BiAs3S6 in Pmc21 was studied in rVV10, where its E_f equals -0.3 eV per atom.

Within optB86b-vdW, SrCaRhGa in R3m (remark: doubtful: it includes the strain energy of another functional's geometry) is found to have an E_f of -0.5 eV per atom.

Within MS2, ZnHg3SSeTe2 in Cm (remark: doubtful: it includes the strain energy of another functional's geometry) is found to have an E_f of -0.2 eV per atom.

CuAgHgGeS3Te in P1 was studied in HSE06, where its E_f equals -0.3 eV per atom.

Within TM, KPSSe2 in Immm is found to have an E_f of -0.6 eV per atom.

Co4HfTiSi4 in Cmmm was studied in MACE-MPA-0 (machine-learned potential), where its E_f equals -0.7 eV per atom.

Within LDA, LaMo2Si2C in P4/mmm (remark: doubtful: it includes the strain energy of another functional's geometry) is found to have an E_f of -0.5 eV per atom.

Within LDA, MgZn4Se4Te in Imm2 (remark: doubtful: it includes the strain energy of another functional's geometry) is found to have an E_f of -0.7 eV per atom.

Within MACE-MPA-0 (machine-learned potential), WPtAg in P4/nmm is found to have an E_f of -0.1 eV per atom.

Zn2LaSi2 in P4/mmm was studied in HSE06, where its E_f equals -0.4 eV per atom.

Within GGA-PBEsol, CaAuC2 in Amm2 is found to have an E_f of 0.2 eV per atom.

Within SevenNet-l3i5 (machine-learned potential), KAgF2 in R-3m is found to have an E_f of -1.9 eV per atom.

Within GGA-PBEsol, MgHg2Zn2Se5 in I-4m2 is found to have an E_f of -0.6 eV per atom.

Within r²SCAN, Be4Zn4S7Se in P3m1 is found to have an E_f of -1.0 eV per atom.

Within HSE06, ScCu2Zn in Fm-3m is found to have an E_f of -0.3 eV per atom.

Within r²SCAN, YLuRu4Ge2Si2 in Amm2 is found to have an E_f of -0.8 eV per atom.

Within GGA-PBEsol, Ta4AuC2P in P-6m2 is found to have an E_f of -0.7 eV per atom.

NiSn2 in Fm-3m was studied in HSE06, where its E_f equals -0.2 eV per atom.

NaCaCdSb in F-43m was studied in r²SCAN, where its E_f equals -0.6 eV per atom.

GaAl3N2P2 in P3m1 was studied in HSE06, where its E_f equals -0.6 eV per atom.

Within r²SCAN+rVV10, Mg5CdZn4Sn2 in I4/mmm is found to have an E_f of 0.0 eV per atom.

Within r²SCAN+SOC, Hf3Sc2Zn in P4/mmm is found to have an E_f of 0.0 eV per atom.

Within HSE06, Hf2CN4 in P-3m1 is found to have an E_f of -1.3 eV per atom.

La2InSi2 in Immm was studied in r²SCAN+D3(BJ), where its E_f equals -0.7 eV per atom.

Within PET-MAD-S 1.6 (machine-learned potential), Nb3Mo5 in P4mm is found to have an E_f of -0.1 eV per atom.

Within SevenNet-l3i5 (machine-learned potential), KAgO in P4/nmm is found to have an E_f of -0.5 eV per atom.

Within HSE06, CrAs2 in P-6m2 is found to have an E_f of 0.3 eV per atom.

Within HSE06, Sc7GaN8 in I4/mmm is found to have an E_f of -1.8 eV per atom.

BaPdP in P63/mmc was studied in r²SCAN, where its E_f equals -1.1 eV per atom.

BaSbO3 in R-3 was studied in MACE-MPA-0 (machine-learned potential), where its E_f equals -2.2 eV per atom.

Within AM05, KCdYF6 in P312 (remark: doubtful: it includes the strain energy of another functional's geometry) is found to have an E_f of -3.1 eV per atom.

PbGeSi8 in R3m was studied in BLYP (remark: doubtful: it includes the strain energy of another functional's geometry), where its E_f equals 0.2 eV per atom.